- ordered Hf0.25Zr0.75O2 (I-42m): DFT-PBEsol mean atomic volume 11.1 Å^3/atom